| Crystal | Symmetry | Case | Theory | Remark | Result |
|---|---|---|---|---|---|
| Cu2Rb2STe | Amm2 | - | HSE06 | - | formation energy from the elements -0.79 eV/atom |
| Ag3Co3W2 | Amm2 | - | LDA | - | density of states within about 0.2 eV of the Fermi energy 0.990 states/eV per atom |
| InGaBi2 | C2/m | - | HSE06 | - | density of states within about 0.2 eV of the Fermi energy 0.278 states/eV per atom |
| Cd3NbAu4 | P4/mmm | - | GGA-PBEsol | - | formation energy from the elements -0.19 eV/atom |
| Mo4Ru3Nb2 | P-3m1 | - | MACE-MPA-0 (machine-learned potential) | - | compression modulus 265 GPa |
| Ga5AuRu4 | P4/mmm | - | GGA-PBEsol | without LO-TO splitting | top zone-centre optical mode 238 cm⁻¹ |
| WCuPb2O6 | C2/m | - | CHGNet 0.3.0 (machine-learned potential) | without LO-TO splitting | top zone-centre optical mode 750 cm⁻¹ |
| SrZrO3 | Pnma | +3% biaxial strain in the (100) plane, other dimensions held | HSE06 | - | average nearest-neighbor distance ⟨d_NN⟩ 2.224 Å; minimum first-shell distance around Sr 2.626 Å; first-shell Sr bond distance (max.) 2.958 Å |